DFT results

the reaction Co(tmeda)Cl2* + Al(CH3)3* → Co(tmeda)Cl* + Al(CH3)3Cl* on Al/Co-terminated CoAl(110), tmeda: tetramethylethylenediamine
functional: RPBE//rev-vdW-DF2
remark: may include the slab's own magnetism; the program warned about an electronic state; only an estimate, as no saddle converged; further bonds break past the saddle
activation barrier from the separately adsorbed reactants: 2.38 eV

β-Ga2O3, Sc atom occupying a Ga lattice site (ScGa), octahedral Ga site, neutral charge state, defect concentration 1 × 10²⁰ cm⁻³, lattice parameters b < c < a
functional: HSE06 (partly with r2SCAN force constants) + T-matrix and Boltzmann transport
remark: the same calculation in r2SCAN missed its lab check
lattice thermal conductivity at 300 K (along a): 12.0 W/(m K)
lattice thermal conductivity at 300 K (along b): 19.3 W/(m K)
lattice thermal conductivity at 300 K (perpendicular to a and b): 16.1 W/(m K)

dissociation of adsorbed N2H4 into 2 adsorbed NH2 on Ru(0001) at a Cp precoverage of 1.9 nm⁻², cell cross-section 1.59 nm^2
functional: rev-vdW-DF2
remark: this method missed its lab check on clean surfaces' barriers
activation barrier from the adsorbed reactant: 0.33 eV
reverse activation barrier from the separately adsorbed products: 2.20 eV

gaseous HfF2(NMe2)⁻, anion of: (dimethylamido)difluorohafnium
functional: ωB97M-V//ωB97X-D3(BJ)
ground-state spin multiplicity: 1

non-crystalline In–Ga–Zn oxide with [In]:[Ga]:[Zn] = 1:1:2, O atom (bonded to 1 Ga and 3 Zn; 2.94 Å from the defect) at an O vacancy holding one H (charge -1; as H on metal; the missing O was bonded to 1 In and 2 Zn; nearest metals Zn at 1.6 Å, Zn at 1.9 Å, In at 2.0 Å, Zn at 3.0 Å and Zn at 3.1 Å)
functional: r2SCAN
remark: not checked against measurements; a learned potential made the glass; it may ionize in a larger cell; metals trap two of the electrons, and in HSE06 such forms are almost never as stable as charge +1; without the cell's charged background, about 0.2 eV higher per unit of positive charge; with the core hole its sign may differ
initial-state O 1s binding-energy shift (relative to its element's mean in the defect-free film): -0.20 eV
initial-state O 1s binding-energy shift (relative to the same atom without the defect): -0.02 eV

Ir–Cl bond in gas-phase IrCl
functional: B2GP-PLYP-D3(BJ)//ωB97X-D3(BJ)
remark: not checked against measurements
bond dissociation energy at 0 K: 3.46 eV

baddeleyite (ZrO2), C in an interstitial position (C(i)), charge -1, spin 1/2, about C1 symmetry, nucleus: Zr with 7 O at 2.05 to 2.34 Å and 1 C at 2.47 Å, 2.47 Å from the atom with the most spin
functional: HSE06
remark: this charge is never the stable one; the isotropic part is numerically unsure by about 3 MHz; the isotropic part lacks core polarization
principal ⁹¹Zr hyperfine value (smallest in size): -0.92 MHz
principal ⁹¹Zr hyperfine value (middle in size): 11.4 MHz
principal ⁹¹Zr hyperfine value (largest in size): 14.9 MHz

the gas-phase reaction AlH(CH3)I → AlI + CH4
functional: ωB97M-V//PBE0-D3(BJ)
remark: not checked against measurements
reaction enthalpy at 298 K: 52.8 kJ/mol

ZnO (P63mc) with Si on 6.25% of the Zn sites (2.6×10²¹ cm⁻³), periodic array of neutral dopants, at the undoped r2SCAN lattice, no spin-orbit coupling
functional: TASK on r2SCAN geometries
remark: the same calculation in HSE06 missed its lab check
calculated change in the band gap (undoped host with as many electrons in jellium): -0.279 eV
rise of the absorption edge (undoped host with as many electrons in jellium): 2.518 eV
optical effective mass (undoped host with as many electrons in jellium): 0.665 m_e
unscreened plasma energy (undoped host with as many electrons in jellium): 3.31 eV

bare (100) face of TiN, tricarbonyl(1,3-cyclohexadiene)ruthenium adsorbed on a full inhibitor layer of bis(dimethylamino)dimethylsilane (bound by SiMe2(NMe2)2 → SiC4H12N* + C2H6N*; 1.1 per nm²), 10 Pa gas pressure, 1.78 nm² cell
functional: transition-state theory on r2SCAN+rVV10
remark: not checked against measurements; with estimated vibrations
log10 of the equilibrium fractional coverage by the intact molecule, ignoring reactions (250 °C): -6.1

a-InGaZnO4 obtained at a quenching rate of 270 K ps⁻¹, Ga atom (bonded to 4 O at 1.80 to 1.89 Å), quenched sample no. 4, free of defects
functional: r2SCAN with semicore states
remark: such values missed their lab check; a learned potential made the glass; the sign means little, as η is near 1
quadrupole coupling C_Q of ⁷¹Ga: 13.6 MHz

Si(111) capped by a monolayer of H, one on each topmost Si, etch step (*Si)SiH3 + HCl(g) → *SiH + SiH3Cl(g) (HCl breaking the last Si-Si back bond), 1.15 nm^2 surface supercell
functional: r2SCAN+rVV10
length of the new Si-H bond in the product: 1.50 Å

the gas-phase dissociative electron attachment e⁻ + TeCl → Te⁻ + Cl
functional: ωB97M-V//ωB97X-D3(BJ)
remark: not checked against measurements
thermochemical threshold energy at 0 K: 0.75 eV

cyclo[C(CH2CH3)(SiH3)CHCHCHCH] adsorbed on Ni/Si-terminated NiSi(010) (axes b < a < c)
functional: detailed balance with unit sticking on rev-vdW-DF2
remark: this method missed its lab check on binding energies
log10 of the desorption rate constant in s⁻¹ (200 °C): -8.4
log10 of the desorption rate constant in s⁻¹ (300 °C): -3.4
log10 of the desorption rate constant in s⁻¹ (400 °C): 0.1

Zr-doped wurtzite Zn0.67Mg0.33O with Zr on 4.17% of cation sites and charge-compensating vacancies on 4.17% of cation sites, zero pressure, one Zn28Mg16Zr2O48 SQS
functional: r2SCAN
remark: not checked against measurements
electromechanical coupling kt²: 16.7 %

the gas-phase dissociative electron attachment e⁻ + GaMe(OMe)2 → GaMe(OMe)⁻ + OCH3
functional: PBE0-D3(BJ)//ωB97X-D3(BJ)
remark: not checked against measurements
thermochemical threshold energy at 0 K: 2.28 eV

hydroxylated monoclinic HfO2(-111), with 2.3 terminal OH and 2.3 bridging OH per nm², band of the bend of OH bonded to two Hf (the higher in wavenumber of 2 such; one mode per cell) at the reacting site before the step OH* + CF3COOH → O2CCF3* + H2O, 1.3 nm² cell
functional: PBEsol
remark: not checked against measurements
infrared intensity (per cell, field normal to the surface): 0.0 km/mol

WC in P-6m2, Ru diffusing by the vacancy mechanism, replacing carbon, paired with a vacancy on the C sublattice, rich limits from elemental solids or vacancy formation energy falling to zero, secondary compounds ignored
functional: PBEsol on r2SCAN geometries
remark: the same calculation in r2SCAN missed its lab check; an upper bound; diffusion in real samples may be far faster
activation energy of diffusion with equilibrium vacancies (W-rich): 4.41 eV
activation energy of diffusion with equilibrium vacancies (C-rich): 4.90 eV

GaAl7N8 in Cm, Mg atom occupying a Ga lattice site (MgGa), alloy with ordered site occupancies, growth conditions best suited to forming the defect, μ_Mg − μ_Mg(elemental) = -0.85 eV, μ_Ga − μ_Ga(elemental) = -0.27 eV
functional: r2SCAN with HSE06 band edges + a polaron self-interaction correction
remark: not checked against measurements
formation energy with Fermi level at valence band top (charge 0): 2.15 eV

a 6-atom Ru cluster on Cu(111), lowest flat-lying form
functional: r2SCAN+rVV10
shortest Ru-Ru distance within the cluster: 2.27 Å
shortest distance to a surface Cu atom: 2.47 Å
net Bader charge on the cluster: -0.16 e
net Hirshfeld spin moment on the cluster: 3.2 μB
adhesion energy against the free cluster frozen in this shape (positive if bound): 12.65 eV

gas-phase reaction [LaBr3]2 → 2 LaBr3
functional: a collision-limit estimate on ωB97M-V//PBE0-D3(BJ)
remark: not checked against measurements
log10 of an upper bound on the high-pressure rate constant in s⁻¹ (200 °C): -3.3
log10 of an upper bound on the high-pressure rate constant in s⁻¹ (300 °C): 0.6
log10 of an upper bound on the high-pressure rate constant in s⁻¹ (400 °C): 3.3

Ruddlesden-Popper phase Sr2TiO4, (001) film clamped to the lattice of LaNiO3, space group I4/mmm, the ideal Ruddlesden-Popper cell's axes a ≤ b
functional: LDA
remark: the same calculation in PBEsol on the r2SCAN+rVV10 structure missed its lab check
optical permittivity along a: 5.21
optical permittivity along b: 5.21
optical permittivity along c: 4.81

gas-phase reaction SnH2 → Sn + H2
functional: CCSD(T)//PBE0-D3(BJ)
remark: not checked against measurements; spin-orbit coupling is treated only roughly
reaction enthalpy at 298 K: 53.5 kJ/mol

α-quartz SiO2, H–vacancy defect pair (H(i)–V(Si)), charge +1, spin 1, about C1 symmetry, nucleus: O with 1 O at 1.21 Å, part of the defect and with the most spin
functional: HSE06
isotropic ¹⁷O hyperfine coupling a: -36.4 MHz
axial ¹⁷O hyperfine coupling b (A∥ = a + 2b): 47.8 MHz
quadrupole coupling eQVzz/h of ¹⁷O: -8.42 MHz
field-gradient asymmetry η: 0.03
net spin on the atom (in its Voronoi cell): 1.020 electrons
net s spin on the atom (in its PAW sphere): 0.014 electrons

copper at the coincidence interface joining Ru(0001) to β-Si3N4(0001), solute coverage 1 atom per 1.58 nm², 25:3 coincidence cell, 30° rotation, Si3N4 strained 2.6% and 2.6%
functional: r2SCAN
remark: this method missed its lab check; an idealized interface, with no sites tried inside the Si3N4; may not be fully relaxed; includes a transfer of charge that parted faces wouldn't have
Rice-Wang change in the work of separation per solute atom (negative if embrittling) (solute on the Si3N4 fracture surface): 0.78 eV
change in the work of separation per area (solute on the Si3N4 fracture surface): 0.08 J/m²

polar orthorhombic (Pca21) ZrO2 with Y on 12.5% of the cation sites and compensating vacancies on 3.12% of the O sites, (001) film at +2% biaxial strain, one quasi-random Zr28Y4O62 cell
functional: r2SCAN+rVV10
remark: a more distorted form of the stress-free polar phase is lower
mean Born effective charge of Y: 3.98 e
mean Born effective charge of Zr: 5.28 e
mean Born effective charge of O: -2.64 e

amorphous oxide of In and Ga in the atomic ratio 1:1, Ga atom (neighbours O at 1.85, 1.89, 1.89 and 2.02 Å; H at 1.76 Å; nearest metal In at 2.91 Å; 1.76 Å from the defect) at interstitial H (charge -1; as H on metal; nearest metals Ga at 1.8 Å, In at 2.0 Å, In at 2.7 Å, In at 3.1 Å and In at 3.4 Å)
functional: r2SCAN
remark: not checked against measurements; a learned potential made the glass; usually not the lowest form at this charge; includes a lasting rearrangement of the glass; without the cell's charged background, about 0.2 eV higher per unit of positive charge; with the core hole its sign may differ
initial-state Ga 1s binding-energy shift (relative to its element's mean in the defect-free film): -0.16 eV
initial-state Ga 1s binding-energy shift (relative to the same atom without the defect): 0.12 eV

an isolated pair of neutral K and Co atoms, lowest electronic state found, relative to the separate atoms
functional: scalar-relativistic MP2
remark: not checked against measurements
interaction energy (0.5 Å apart): 982.3 eV
interaction energy (0.6 Å apart): 529.4 eV
interaction energy (0.7 Å apart): 286.2 eV
interaction energy (0.8 Å apart): 162.7 eV
interaction energy (0.9 Å apart): 97.00 eV
interaction energy (1 Å apart): 59.43 eV

NbReSi in P-62m, r2SCAN-relaxed structure
functional: r2SCAN+SOC + Boltzmann transport with a constant mean free path
remark: the same calculation in r2SCAN missed its lab check; so anisotropic that a polycrystal's value can lie far from the mean
apparent carrier density from the size of the mean Hall coefficient at 295 K: 4.01 ×10²² cm⁻³
Hall mobility at 295 K per nm of mean free path: 0.828 cm²/(V s)

adsorbed CH on Rh(111) with preadsorbed CHC at 4.0 per nm², cell cross-section 1.01 nm^2
functional: r2SCAN+rVV10//rev-vdW-DF2
remark: the same calculation in rev-vdW-DF2 missed its lab check on clean surfaces; the surface itself rearranges; the slab's lower magnetic state isn't used
formation energy (against CH4(g) and H2(g)): 0.67 eV
change in adsorption energy from the clean surface (positive if weaker): 0.07 eV

gaseous WClBr3, name: tribromochlorotungsten
functional: ωB97M-V//ωB97X-D3(BJ)
W 5d share of the extra electron's orbital in the relaxed anion: 70 %
Br 4p share of the extra electron's orbital in the relaxed anion: 20 %
Cl 3p share of the extra electron's orbital in the relaxed anion: 6 %
root-mean-square radius of the extra electron's orbital in the relaxed anion: 1.8 Å

gaseous 1,2,4-triazole, C atom (bonded to H and 2 N; C-N 1.32 to 1.36 Å), in the isolated-molecule limit
functional: PBEsol ΔSCF on r2SCAN+rVV10 geometries
core-level C 1s binding energy (from the vacuum level, calibrated to one measured line): 292.16 eV
core-level C 1s binding-energy shift (relative to C bonded to 4 H in gaseous CH4): 1.32 eV